DFT results

Ga4GeSb2Te (Fmm2), ordered I-42m structure / DFT-r2SCAN / lattice parameter a: 8.555 Å / b-axis lattice constant: 8.571 Å / lattice parameter c: 12.10 Å / density ρ: 5.410 g/cm^3 / average distance from each atom to its closest neighbor: 2.537 Å
Y5Mo2O12 (C2/m), +1.5% uniaxial strain along [100] / DFT-PBEsol / largest local spin magnetic moment μ_spin: 0.313 μB / strain energy E_s: 1.909 meV atom⁻¹ / uniaxial stress (tension positive): 3.381 GPa
Hf2Pt2SSe7 (P3m1) / DFT (LDA) / electronic density of states near the Fermi level (within about 0.4 eV): 0.199 states/eV per atom
Pt4NiCu5 (P4/mmm), +1% (001) biaxial strain / EAM (force field) (remark: doubtful: it relaxed to a cell whose proportions differ from the given one's by over 8%) / strain energy E_s: 0.954 meV atom⁻¹ / average in-plane stress (tensile positive): 1.182 GPa
TiAu4 (I4/m), +2% biaxial strain in the (001) plane, other dimensions held / HSEsol (remark: doubtful: the average over energy may be far from the value at the Fermi level itself, and can even change the other way) / electronic density of states near the Fermi level (within about 0.2 eV): 0.327 states/eV per atom
Fe2GaC (P-6m2), -2% biaxial strain in the (10-10) plane / DFT-PBEsol / electronic density of states near the Fermi level (within about 0.4 eV): 0.664 states/eV per atom / largest local spin magnetic moment μ_spin: 1.175 μB / strain energy E_s: 7.604 meV atom⁻¹ / average in-plane stress (tensile positive): -6.422 GPa
CdSnZn2Te4 (Ama2) / DFT-PBEsol / cell volume per atom: 32.8 Å^3/atom
RbNaGeF6 (P312) / PBEsol+D3(BJ) / cell volume per atom: 16.9 Å^3/atom
La2Pt4InSi3 (P-4m2), +1% (001) biaxial strain / MACE-MPA-0 (machine-learned potential) / cell volume per atom: 19.9 Å^3/atom
BaOsFeO6 (P312) / PET-OMat-S (machine-learned potential) / cell volume per atom: 15.5 Å^3/atom
Cd4SSe2Te (Amm2), under 8 GPa pressure / Stillinger-Weber (force field) / cell volume per atom: 25.0 Å^3/atom
CaLaSe2 (P4/mmm), +1.5% (001) biaxial strain / PET-MAD-S 1.6 (machine-learned potential) / strain energy E_s: 6.168 meV atom⁻¹ / average in-plane stress (tensile positive): 2.303 GPa
YTaIr2Sb2 (Pmn2_1) / DFT-PBEsol / CBM effective mass: 0.68 m_e
Ta4Mo3 (I4/mmm), uniaxially strained by +2% along [100], zero transverse strain / EAM (force field) / strain energy E_s: 6.215 meV atom⁻¹ / uniaxial stress (tension positive): 5.747 GPa
HfPt2Se6 (C2/m) / DFT-r2SCAN (remark: doubtful: it includes the strain energy of another functional's geometry) / E_f: -0.78 eV atom⁻¹
Ru7Al3 (C2/m) / DFT-r2SCAN / electronic density of states near the Fermi level (within about 0.2 eV): 0.716 states/eV per atom